CoCuSbP (P3m1), biaxially strained by +1% in the (11-20) plane / r2SCAN / density of states within about 0.2 eV of the Fermi level: 0.488 states/eV per atom / mean Fermi velocity: 5.346 10⁵ m/s / energy relative to the unstrained cell: 1.526 meV/atom / mean in-plane stress, positive in tension: 1.546 GPa
CuZr$_{2}$ (C2/m), (010) in-plane biaxial strain of -3.6%, no out-of-plane cell relaxation / PBEsol / density of states within about 0.2 eV of the Fermi level: 0.962 states/eV per atom / energy relative to the unstrained cell: 43.71 meV/atom / mean in-plane stress, positive in tension: -11.23 GPa